ZrNbW2Ge2 (space group P4mm)
functional: HSEsol
theoretical band gap: 0.00 eV

BaRaCaTeO6 (space group F-43m)
functional: WC
theoretical band gap: 3.22 eV

BeCuP (space group R-3m)
functional: HSE06
theoretical band gap: 1.45 eV

LiVOsGe (space group F-43m)
functional: HSE06
theoretical band gap: 0.88 eV

Ti4Si3Pt (space group Cmmm), on the lattice of Ti4Si3Ge
functional: HSE06
theoretical band gap: 0.00 eV

Fe2Co3Pt (space group P4mm)
functional: PBEsol+DMFT
theoretical band gap: 0.00 eV

Li2ThGeSe2S2 (space group P2/m)
functional: HSE06
theoretical band gap: 1.40 eV

HfZr2Se6 (space group R-3)
functional: HSE06+D3(BJ)
theoretical band gap: 0.62 eV

TiVWCo (space group Imm2)
functional: HSEsol
theoretical band gap: 0.00 eV

YHf2N3 (space group P-3m1)
functional: HISS
theoretical band gap: 0.00 eV

Sr2Mn2OTe2F2 (space group I4/mmm)
functional: HISS
theoretical band gap: 3.04 eV

Cd3Zn3Se2Te4 (space group Cm), in the Cd3Zn3S2Te4 lattice
functional: GW (G0W0 from r2SCAN)
theoretical band gap: 1.50 eV

Sr2Ti2SnO8 (space group C2/m)
functional: GW (G0W0 from PBEsol)
theoretical band gap: 5.19 eV

HfTeHI (space group Cm)
functional: HSE06+D3
theoretical band gap: 2.02 eV

ScAuO2 (space group R-3m)
functional: MN12-SX
theoretical band gap: 3.12 eV

CaPdH4 (space group Immm)
functional: PBEsol
theoretical band gap: 0.40 eV

TaPtAl (space group F-43m), -3.6% [110] uniaxial strain, lateral dimensions fixed
functional: M06-2X
theoretical band gap: 3.18 eV

Ti2ZnN (space group P6_3/mmc)
functional: AM05
theoretical band gap: 0.00 eV

LuAl2Ga2N5 (space group R3m)
functional: DD-r2SCANH
theoretical band gap: 3.93 eV

Li3Bi (space group P63/mmc), on the lattice of Li3Sb
functional: B1WC
theoretical band gap: 0.94 eV
measured: unstrained Li3Bi (Fm-3m): band gap 0.7 eV (thermal gap)

YSc2InN4 (space group P4/mmm), +2% biaxial strain parallel to (001)
functional: HSE06
theoretical band gap: 1.01 eV

α-VIr (space group Cmmm)
functional: optB86b-vdW
theoretical band gap: 0.00 eV

BaB2HfO6 (space group R-3)
functional: HSE06
theoretical band gap: 6.55 eV

In2Al2Te3S3 (space group Cm)
functional: HSE06+D3(BJ)
theoretical band gap: 0.97 eV